First-principles data

Crystal	Case	Theory	Remark	Result
pristine W(100)	one impact of a neutral 15 eV He atom, normally incident, aimed 1.46 Å from one top-layer W atom and 1.59 Å from another, substrate temperature 0 K, depths relative to the highest substrate atom, negative above it	r2SCAN molecular dynamics	one trajectory, not a mean	projectile depth at 0.5 fs -3.17 angstrom; projectile depth at 2.9 fs -2.52 angstrom; projectile depth at 5.4 fs -1.87 angstrom; projectile depth at 7.9 fs -1.22 angstrom; projectile depth at 10.5 fs -0.58 angstrom; projectile depth at 13.6 fs 0.05 angstrom
pristine Pt(111)	one impact of a neutral 6.8 eV Xe atom, incidence angle 45° from the surface normal, impact parameters 1.17 and 1.94 Å to two top-layer Pt atoms, slab at 0 K, depth measured from the topmost host atom, positive inward	r2SCAN molecular dynamics	one trajectory, not a mean	projectile depth at 1.3 fs -4.24 angstrom; projectile depth at 24 fs -3.72 angstrom; projectile depth at 44.4 fs -3.26 angstrom; projectile depth at 64.9 fs -2.80 angstrom; projectile depth at 85.9 fs -2.35 angstrom; projectile depth at 108.7 fs -1.96 angstrom
Si(100)-(2×1) with Br-saturated dimers (1 Br on each dimer Si)	one impact of a neutral 35 eV Ar atom, incident along the normal, aimed at a point 0.1 Å from the highest Si atom, on a line that passes 0.77 Å from Br 2.1 Å above the top and 0.10 Å from Si at the top, slab at 0 K, depths below the host's highest atom, negative above it	r2SCAN molecular dynamics	one trajectory, not a mean	projectile depth at 32.4 fs -2.93 angstrom; projectile depth at 41 fs -2.85 angstrom; projectile depth at 69.5 fs -3.53 angstrom; projectile depth at 82.8 fs -4.03 angstrom; projectile depth at 95.6 fs -4.51 angstrom; projectile depth at 122.6 fs -5.53 angstrom
fluorinated m-HfO2(-111) (18.3 F/nm²)	one impact of a neutral 5 eV Cl atom, incident at 90° to the surface plane, undeflected path 1.14 Å from F and 1.30 Å from Hf, respectively 1.0 Å above and 0.5 Å below the highest host atom, depth positive below that atom, target temperature 0 K	r2SCAN molecular dynamics	one trajectory, not a mean	projectile depth at 1.3 fs -4.01 angstrom; projectile depth at 13.3 fs -3.38 angstrom; projectile depth at 25.4 fs -2.75 angstrom; projectile depth at 36.8 fs -2.23 angstrom; projectile depth at 39 fs -2.14 angstrom; projectile depth at 60.8 fs -1.53 angstrom
initially bare Cu(111), after adding 9.1 Cl per nm²	one impact of a neutral 50 eV Ar atom, incident along the normal, aimed at a point 0.1 Å from the middle of the widest gap between the top atoms, on a line that passes 0.09 Å from Cu 0.5 Å below the top and 1.39 Å from Cu 2.5 Å below the top, slab at 0 K, depths below the host's highest atom, negative above it	r2SCAN molecular dynamics	the pseudopotentials make the closest collision's repulsion too high; one trajectory, not a mean	projectile depth at 0.8 fs -3.49 angstrom; projectile depth at 5 fs -2.84 angstrom; projectile depth at 9.2 fs -2.19 angstrom; projectile depth at 13.4 fs -1.54 angstrom; projectile depth at 17.8 fs -0.90 angstrom; projectile depth at 20.9 fs -0.60 angstrom
rearranged form of amorphous Si3N4 with NH2 and NH	one impact of a neutral 15 eV Ar atom, incident along the normal, aimed at a point 0.1 Å from the middle of the widest gap between the top atoms, on a line that passes 1.87 Å from H 2.1 Å below the top and 0.54 Å from N 3.1 Å below the top, slab at 0 K, depths below the host's highest atom, negative above it	r2SCAN molecular dynamics	one trajectory, not a mean; a learned potential made the glass	projectile depth at 1.3 fs -0.62 angstrom; projectile depth at 8.8 fs 0.02 angstrom; projectile depth at 16.3 fs 0.65 angstrom; projectile depth at 25.3 fs 1.36 angstrom; projectile depth at 29.8 fs 1.65 angstrom; projectile depth at 38.8 fs 2.02 angstrom
bare Ru(0001)	one impact of a neutral 15 eV Ar atom, incident along the normal, aimed at a point 0.1 Å from the middle of the widest gap between the top atoms, on a line that passes 1.46 Å from Ru at the top and 1.58 Å from Ru at the top, slab at 0 K, depths below the host's highest atom, negative above it	r2SCAN molecular dynamics	one trajectory, not a mean	projectile depth at 1.3 fs -3.89 angstrom; projectile depth at 8.9 fs -3.24 angstrom; projectile depth at 16.6 fs -2.59 angstrom; projectile depth at 24.4 fs -1.94 angstrom; projectile depth at 33.1 fs -1.30 angstrom; projectile depth at 39.9 fs -0.94 angstrom
(0001) graphite surface	one impact of a neutral 5 eV Ar atom, incidence angle 45° from the surface normal, impact parameters 1.47 and 0.92 Å to two top-layer C atoms, slab at 0 K, depth measured from the topmost host atom, positive inward	r2SCAN molecular dynamics	one trajectory, not a mean	projectile depth at 1.3 fs -3.44 angstrom; projectile depth at 15.6 fs -2.95 angstrom; projectile depth at 28.6 fs -2.52 angstrom; projectile depth at 44.2 fs -2.12 angstrom; projectile depth at 49.4 fs -2.05 angstrom; projectile depth at 62.4 fs -2.02 angstrom
pristine Mo(110)	one impact of a neutral 25 eV H atom, θ_i = 0° from the normal, aim point 0.1 Å off the topmost Mo, impact parameter b = 0.10 Å (top Mo) and 1.47 Å (Mo, 2.1 Å deep), T_slab = 0 K, depth = 0 at the topmost host atom, positive downward	r2SCAN molecular dynamics	one trajectory, not a mean; leaves out the loss to the electrons, which may be larger	projectile depth at 5.2 fs -1.78 angstrom; projectile depth at 6.1 fs -2.38 angstrom
1L-MoS2	one impact of a neutral 25 eV He atom, normally incident, aimed 1.44 Å from one top-layer S atom and 1.89 Å from another, substrate temperature 0 K, depths relative to the highest substrate atom, negative above it	r2SCAN molecular dynamics	one trajectory, not a mean	projectile depth at 0.4 fs -2.57 angstrom; projectile depth at 2.3 fs -1.92 angstrom; projectile depth at 4.1 fs -1.27 angstrom; projectile depth at 6.1 fs -0.62 angstrom; projectile depth at 7.3 fs -0.24 angstrom; projectile depth at 8.2 fs 0.02 angstrom
pristine MgO(100)	one impact of a neutral 35 eV Ar atom, incident along the normal, on a line that passes 1.09 Å from O at the top and 1.11 Å from Mg at the top, slab at 0 K, depths below the host's highest atom, negative above it	r2SCAN molecular dynamics	one trajectory, not a mean	projectile depth at 28 fs -0.71 angstrom; projectile depth at 42.1 fs -0.11 angstrom; projectile depth at 113 fs -0.11 angstrom; projectile depth at 141.8 fs -1.27 angstrom; projectile depth at 176.4 fs -3.18 angstrom; projectile depth at 198.3 fs -4.46 angstrom
a-SiO2 with 1.4 free OH/nm²	one impact of a neutral 50 eV Ar atom, incident at 30° from the normal, on a line that passes 1.84 Å from O 1.0 Å below the top and 1.53 Å from O 2.8 Å below the top, slab at 0 K, depths below the host's highest atom, negative above it	r2SCAN molecular dynamics	the slab is thin for this impact; one trajectory, not a mean; a learned potential made the glass	projectile depth at 26.4 fs 2.05 angstrom; projectile depth at 30.8 fs 2.62 angstrom; projectile depth at 48.3 fs 4.85 angstrom; projectile depth at 69.2 fs 6.94 angstrom; projectile depth at 80.6 fs 7.64 angstrom; projectile depth at 93.1 fs 8.23 angstrom